Calculated properties

DD-PBE0 on HSE06 geometries gives the Fe_Ga–P_N complex in GaN (gallium nitride) (charge 0, spin 5/2, about C3v symmetry, nucleus: Ga with 4 N at 1.93 to 1.96 Å, 2.94 Å from the atom with the most spin, mean of 3 alike) a quadrupole coupling eQVzz/h of ⁶⁹Ga of -6.67 MHz and a net spin on the atom (in its Voronoi cell) of 0.008 electrons.